Calculated properties

PBEsol (partly with r2SCAN force constants) + T-matrix and Boltzmann transport predicts that La_Ga in wurtzite GaN (charge +1, 1 unpaired electron, no free-carrier scattering, 1e20 defects/cm³, averaged over directions) (remark: the same calculation in r2SCAN missed its lab check on dopants that give free carriers; the defect's scattering is probably a little low; leaves out scattering by the defect's spin or reorientation; rough, as its electronic state depends on the k-points; sensitive to a small gap between the defect's levels) has a κph at 300 K for a 20 nm phonon-boundary scattering length of 15.2 W m-1 K-1, a κph at 300 K for a 100 nm phonon-boundary scattering length of 30.8 W m-1 K-1 and a κph at 300 K for a 1000 nm phonon-boundary scattering length of 47.8 W m-1 K-1.
LDA on PBEsol geometries predicts that atomic site-swapping disorder in Ni₃Al in No. 221 (long-range order parameter 0.90, where 1 is ordered and 0 random, begun with parallel moments) (remark: any ferromagnetism of this host is weak, and may not be real) has a DOS at EF of 1.1 states/(eV atom) and an E − E_perfect per atom of 0.022 eV atom⁻¹.
r2SCAN+rVV10 gives a free-standing (010) film of 2 cation layers cut from polar orthorhombic (Pca21) Hf0.5Zr0.5O2 (polar axis c, Hf and Zr in alternate planes, bare) (remark: not checked against measurements; it may have no barrier to the lower form; only metastable) a surface formation energy (mean of both faces) of 2.04 J/m² and an E_rel with respect to the lowest minimum located for this film of 354 meV per cation.
PBEsol on r2SCAN geometries predicts that vacancy-assisted Ag migration in IrSi in No. 62 (on Si's site, paired with a vacancy of Si, axes b < a < c, rich limits set by the pure elements or spontaneous vacancies, ignoring other compounds) (remark: the same calculation in r2SCAN missed its lab check; diffusion in real samples may be far faster) has an Ir-rich activation energy for diffusion via equilibrium vacancies of 2.84 eV and a Si-rich activation energy for diffusion via equilibrium vacancies of 4.30 eV.
HSE06 gives Cr on Mg's site in MgO in Fm-3m (charge 0, spin 2, about D4h symmetry, nucleus: Cr with 6 O at 2.07 to 2.20 Å, part of the defect and with the most spin) (remark: not checked against measurements) a nuclear quadrupole coupling e²qQ/h of ⁵³Cr of -34.5 MHz and an electric field gradient asymmetry parameter of 0.00.
harmonic transition-state theory on r2SCAN+rVV10//rev-vdW-DF2 gives the reaction HCOOH* → HCO* + OH* on Ru(0001) precovered with 2.5 acac per nm² (1.59 nm² cell, acac: acetylacetonate) (remark: the same calculation in rev-vdW-DF2 missed its lab check on clean surfaces' barriers) a 200 °C forward rate constant, log10(k/s⁻¹) of 11.8, a 300 °C forward rate constant, log10(k/s⁻¹) of 12.1 and a 400 °C forward rate constant, log10(k/s⁻¹) of 12.3.
r2SCAN gives an O atom (bonded to 1 Ga and 2 Zn at 1.82 to 2.05 Å) in gallium zinc oxide (amorphous, 1 Ga per 5 Zn) (defect-free, quenched sample 5) (remark: such values missed their lab check; a learned potential made the glass) a ¹⁷O quadrupolar coupling constant C_Q of 5.43 MHz and a quadrupolar asymmetry parameter ηQ of 0.48.
rev-vdW-DF2 gives an ordered monolayer of the alkene C9H10 (Si-H* + R-CH=CH2 → Si-CH2CH2R*, R = benzyl) on Si(100)-(2×1):H with one H per dimer Si (3.38 molecules per nm², 2 per cell) (remark: not checked against measurements) a reaction energy per molecule relative to the uncoated surface and gas-phase molecules (negative = favorable) of -1.82 eV and an areal reaction energy ΔE/A (uncoated surface and gas as reference, ΔE < 0 favorable) of -6.1 eV/nm².
ωB97X-D3(BJ) gives the gas-phase abstraction Ru(Me-amd)2(CO)2 + CH3 → Ru(CH3NC(CH3)NCH2)(Me-amd)(CO)2 + CH4 (Me-amd: N,N'-dimethylacetamidinate) a Hirshfeld charge of Ru in the first product of 0.42 e, a r_C–H (new bond in product 2) of 1.10 angstrom, a C–H Mayer bond order in the second product (new bond) of 1.00 and a q_Hirshfeld(C) in product 2 of -0.17 e.
G0W0@ωB97X-D3(BJ)//ωB97X-D3(BJ) predicts that gaseous HfCp2(NH2) (name: amidobis(cyclopentadienyl)hafnium) (remark: not checked against measurements) has a vertical ionization energy from occupied level 13 (counted from the HOMO, degenerate levels as one) of 17.9 eV, a vertical ionization energy from occupied level 14 (counted from the HOMO, degenerate levels as one) of 22.4 eV, a vertical ionization energy from occupied level 15 (counted from the HOMO, degenerate levels as one) of 24.8 eV, a vertical ionization energy from occupied level 16 (counted from the HOMO, degenerate levels as one) of 26.8 eV, a vertical ionization energy from occupied level 17 (counted from the HOMO, degenerate levels as one) of 38.0 eV and a vertical ionization energy from occupied level 18 (counted from the HOMO, degenerate levels as one) of 38.9 eV.
HSE06-D3(BJ)//r2SCAN+rVV10 predicts that the etch step (*GeH)(*Si)2Si(OH) + HF(g) → (*GeH)(*Si)2SiF + H2O(g) (HF replacing OH) on Si₀.₅Ge₀.₅(100) fully covered by OH–Si–Ge–H dimers, with the adsorbates on alternating sides of the row (at the Si that starts bonded to O at 1.66, Si at 2.35, Si at 2.36 and Ge at 2.47 Å, whose 1.66 Å bond breaks, 1.22 nm² cell) (remark: r2SCAN+rVV10 missed its lab check on barriers; one random arrangement of the alloy) has an activation barrier relative to the adsorbed reactants of 1.21 eV, an ETS (relative to separated reactants) of 0.57 eV and a reverse activation energy relative to the adsorbed products of 1.33 eV.
HSE06 on r2SCAN geometries gives a Ga atom (neighbours O at 1.89, 1.90, 1.97 and 2.01 Å; H at 1.62 Å; nearest metal Ga at 2.97 Å; 1.62 Å from the defect) at an O vacancy holding two H (charge 0; as two H on metals; the missing O was bonded to 3 Ga; nearest metals Ga at 1.7 Å, Ga at 1.9 Å, Ga at 2.0 Å, Ga at 3.2 Å and Zn at 3.2 Å) in gallium zinc oxide (amorphous, 5 Ga per 1 Zn) (remark: such values missed their lab check; a learned potential made the glass; includes a lasting rearrangement of the glass) a ⁷¹Ga QCC (C_Q) of -19.3 MHz and a quadrupolar asymmetry parameter ηQ of 0.78.
G0W0@ωB97X-D3(BJ)//ωB97X-D3(BJ) gives gaseous BMe2Ph (name: dimethyl(phenyl)borane) a vertical ionization energy from occupied level 7 (counted from the HOMO, degenerate levels as one) of 14.2 eV, a vertical ionization energy from occupied level 8 (counted from the HOMO, degenerate levels as one) of 14.5 eV, a vertical ionization energy from occupied level 9 (counted from the HOMO, degenerate levels as one) of 14.6 eV, a vertical ionization energy from occupied level 10 (counted from the HOMO, degenerate levels as one) of 14.9 eV, a vertical ionization energy from occupied level 11 (counted from the HOMO, degenerate levels as one) of 15.0 eV and a vertical ionization energy from occupied level 12 (counted from the HOMO, degenerate levels as one) of 15.9 eV.
r2SCAN gives an O atom (bonded to 3 In and 1 Zn; 3.40 Å from the defect) at an O vacancy (charge +2; the missing O was bonded to 2 In and 2 Zn; nearest metals Zn at 1.8 Å, Zn at 2.0 Å, In at 2.4 Å, In at 2.4 Å and Ga at 3.1 Å) in amorphous mixed oxide of indium, gallium and zinc in the atomic proportions 5:1:3 (remark: not checked against measurements; a learned potential made the glass; includes a lasting rearrangement of the glass; without the cell's charged background, about 0.2 eV higher per unit of positive charge; with the core hole its sign may differ) an initial-state O 1s core-level binding energy shift relative to the O average in the defect-free film of -0.04 eV and an O 1s binding energy shift in the initial-state approximation, relative to the same atom without the defect of 0.04 eV.
r2SCAN+rVV10 predicts that an unsupported 2-cation-layer (001) slab cleaved from ferroelectric o-HfO₂ (Pca21) (polar axis c, 1×2 cell, with 1 × (O²⁻ added on the positive face and O²⁻ taken off on the negative face) per 52 Å² cell, faces named by its polarization as cut) (remark: not checked against measurements; the film left that phase as it relaxed, and what it became depends on the search; rough, as the bare film leaves this phase) has a total-energy difference from the pristine slab per charge pair introduced at the surfaces (negative = stabilizing) of -0.935 eV.
rev-vdW-DF2 gives Si₃H₈* → SiH₃SiH₂SiH₂* + H* on the Ni/Si-terminated NiSi(010) surface (lattice parameters b < a < c) (remark: not checked against measurements; an adsorbate has partly split) a reaction energy with each species adsorbed separately of -1.00 eV.
r2SCAN+rVV10 gives interstitial O near the interface of amorphous HfO2 on monolayer MoS2 (3.7 Å into the amorphous HfO2 from interface 2, bonded to 1 Hf + 1 O at charge +1, bonded to 3 Hf at charge -2) (remark: one site in one model; the defect moves or rebonds away from this site; its depth differs with its charge; the same calculation in HSE06 missed its lab check) an energy separation from the monolayer MoS₂ VBM up to the (0/-2) transition level of 0.94 eV.
HSE06 predicts that a C dangling bond (backed by three C) with added H near the interface of SiO2 on diamond(111) (0.9 Å into the diamond from interface 2) (remark: one site in one model; a lower structure may be missing; not checked against measurements) has a H binding energy at fixed charge state q = 0 (free-atom reference, positive = bound) of 4.49 eV, a binding energy (positive if bound) relative to a free H atom (Fermi level at the VBM of diamond) of 4.49 eV, a binding energy (positive if bound) relative to a free H atom (Fermi level at mid-gap of diamond) of 4.49 eV and a binding energy (positive if bound) relative to a free H atom (Fermi level at the CBM of diamond) of 2.39 eV.
r2SCAN+rVV10 predicts that an adsorbed W monomer on Au(111) stretched biaxially by 1.5% (remark: this method missed its lab check on metal adatoms; one such structure, met by chance) has an E_ads (free-atom reference) after it has entered or rearranged the surface of -5.170 eV.
PBEsol on HSE06 geometries predicts that interstitial Ta in α-Al2O3 in R-3c (charge +2, spin 1/2, about Ci symmetry, nucleus: Al with 6 O at 1.80 to 2.00 Å, 2.91 Å from the atom with the most spin, mean of 2 alike) (remark: this charge is never the stable one; the sign means little, as η is near 1) has a quadrupole coupling constant CQ(²⁷Al) of 3.05 MHz.
RPBE//rev-vdW-DF2 predicts that a C₂H₅ adlayer on Al-terminated D0₂₃ ZrAl₃(110) (1.47 nm² cell) (remark: not checked against measurements) has an average formation energy per adsorbate at a coverage of 0.7 nm⁻², relative to gas-phase CH₄ and H₂ of 1.47 eV, an average formation energy per adsorbate at a coverage of 2.0 nm⁻², relative to gas-phase CH₄ and H₂ of 1.43 eV, an average formation energy per adsorbate at a coverage of 4.1 nm⁻², relative to gas-phase CH₄ and H₂ of 1.54 eV, an average formation energy per adsorbate at a coverage of 4.8 nm⁻², relative to gas-phase CH₄ and H₂ of 1.62 eV, an average formation energy per adsorbate at a coverage of 5.4 nm⁻², relative to gas-phase CH₄ and H₂ of 1.76 eV and an average formation energy per adsorbate at a coverage of 6.1 nm⁻², relative to gas-phase CH₄ and H₂ of 1.89 eV.
r2SCAN+rVV10//rev-vdW-DF2 gives the reaction Mo(cyclo[CCHCHCHCH])(Cp)* → Mo(Cp)* + cyclo[CCHCHCHCH]* on Mo/Si-terminated tetragonal MoSi2(110) (remark: the same calculation in rev-vdW-DF2 missed its lab check; an adsorbate's ring lies on the surface, and has nearly left its metal; the saddle has no imaginary mode on a rigid slab) an activation energy from the adsorbed reactant of 0.80 eV.
PBEsol on r2SCAN+rVV10 geometries gives an isolated GaN(0001) slab of 7 cation planes built from the P6_3mc wurtzite phase (2×2 cell, with 3 × (OH⁻ added on the positive face and H⁺ added on the negative face), doped with 1 Sc for Ga per 35 Å² cell, dopants in the outermost cation layer at the polarization's positive face) (remark: not checked against measurements) a solution energy (taking up rock-salt ScN and giving off wurtzite GaN) of -0.649 eV per Sc.
rev-vdW-DF2 predicts that a single Os adatom on bare InP(110) (remark: the same calculation in r2SCAN+rVV10 missed its lab check on barriers; a lower site may have been missed; the adatom is metastable, as it's lower once it enters or rearranges the surface; it may sink or react before it hops; assumes that the spin changes freely along the path) has a surface migration energy by the hopping mechanism, easiest direction of 1.093 eV.
PBEsol on rescaled r2SCAN geometries predicts that a free-standing (0001) slab, 3.02 nm thick, of MoP in No. 187 (19 atomic layers, both faces Mo-terminated, with 5.5 O atoms/nm² adsorbed in an ordered layer on the top face, 300 K, current along [11-20]) (remark: not checked against measurements) has a ballistic electrical conductance per unit transverse length of 21.9 G₀/nm, a G_ballistic/A of 0.566 ×10¹⁵ S/m², an area-normalized ballistic conductance relative to bulk of 0.902, a conductivity ratio σ/σ_bulk assuming equal, constant relaxation times of 0.623 and a ballistic conductance ratio G/G_clean (same crystallographic direction) of 0.912.
r2SCAN predicts that the B_C-S_C associate in 4H-SiC (4H polytype, charge 0, C1 but nearly Cs symmetry) has an average distance between the defect B atom and 4 neighboring Si atoms of 1.901 angstrom and a net spin magnetic moment of 1 Bohr magnetons.
r2SCAN predicts that cleavage through a sheet of interstitial F in the (100) plane of Mo in Im-3m (2.52 F per nm² or 1 per 4 primitive cells of the plane, neutral cell, cut between atomic planes 1.58 Å apart) (remark: r2SCAN probably overstates the clean faces' magnetism) has a normal traction Tn at rigid opening δ = 0.25 Å of 21.7 GPa, a normal traction Tn at rigid opening δ = 0.45 Å of 28.9 GPa, a normal traction Tn at rigid opening δ = 0.65 Å of 30.7 GPa, a normal traction Tn at rigid opening δ = 0.9 Å of 28.7 GPa, a normal traction Tn at rigid opening δ = 1.4 Å of 20.0 GPa and a normal traction Tn at rigid opening δ = 2.2 Å of 9.06 GPa.
HSE06 gives nitrogen substituting for oxygen in amorphous gallium zinc oxide with Ga:Zn = 1:1 (mean over 6 sites with 2 Ga + 1 Zn around the defect's anion, Fermi level at the conduction band minimum, against ½N2 and ½O2) (remark: a learned potential made the glass; not checked against measurements, and a related check on crystals missed; a single hole may be bound too weakly) a formation energy in charge state 0 of 4.48 eV.
optB86b-vdW on r2SCAN geometries gives vacancy-assisted Rh migration in TaN in No. 189 (on Ta's site, paired with a vacancy of Ta, rich limits set by the pure elements or spontaneous vacancies, ignoring other compounds) (remark: the same calculation in r2SCAN missed its lab check; may not be converged with the cell's size; diffusion in real samples may be far faster) a Ta-rich activation energy for diffusion via equilibrium vacancies of 6.36 eV and a N-rich activation energy for diffusion via equilibrium vacancies of 3.68 eV.
rev-vdW-DF2 predicts that the reaction chd* → cyclo[CH2CHCHCHCHCH]* + H* on Rh(111) precovered with 1.9 (MeCp) per nm² (1.57 nm² cell, chd: 1,3-cyclohexadiene) (remark: this method missed its lab check on clean surfaces' barriers; any barrier to entering the layer is left out; the saddle is mainly another motion than the bond's breaking) has a transition-state energy referenced to the vapor-phase reactant of -1.77 eV.
PBEsol on r2SCAN+rVV10 geometries predicts that a shorted capacitor of tetragonal (P4mm) BaTiO3 (001) between Ru(0001) electrodes (11 cation planes thick, ending in BaO, hcp Ru strained to fit the film, single domain) (remark: the same calculation in HSE06 missed its lab check; an interface reacted) has a Schottky barrier for electrons ΦBn (P away from the contact) of 0.44 eV, a conduction-band offset from the electrode Fermi level (P toward the interface) of 0.58 eV, a p-type Schottky barrier with polarisation pointing away from the interface of 1.39 eV and a p-type SBH (polarization into the interface) of 1.24 eV.
HSE06 on r2SCAN geometries gives an O atom (bonded to 2 In and 2 Zn; 3.41 Å from the defect) (the lower in coupling of 2 such) at an O vacancy (charge +2; the missing O was bonded to 1 In, 1 Ga and 2 Zn; nearest metals Zn at 2.6 Å, In at 2.6 Å, Ga at 2.7 Å, Zn at 2.8 Å and Ga at 3.2 Å) in amorphous mixed oxide of indium, gallium and zinc in the atomic proportions 1:1:4 (remark: such values missed their lab check; a learned potential made the glass) a ¹⁷O quadrupolar coupling constant C_Q of -3.10 MHz.